According to HSE06-D3(BJ)//r²SCAN+rVV10, the etch step (*N)3SiF + CF4(g) → (*N)2SiF2 + *N(CF3) (CF4 breaking the Si-N back bond) on a-Si₃N₄ with coverages of 4.3 nm⁻² for F and 4.3 nm⁻² for NH (at the Si that starts bonded to F at 1.58, N at 1.73, N at 1.77 and N at 1.80 Å, whose 1.73 Å bond breaks, 1.16 nm² cell) (remark: one patch of a glass that a learned potential made; one site of one small amorphous model; the surface is metastable, as it has a lower form) has a calculated band gap of the thin slab before the reaction step, including surface states of 4.97 eV, an energy of the highest occupied state of the initial slab, referenced to vacuum of -6.93 eV and a vacuum-referenced lowest unoccupied eigenvalue of the slab prior to the step of -1.96 eV.